PET-MAD-S 1.6 (machine-learned potential) run on HfNbSi4 in Amm2 finished: incompressibility = 142 GPa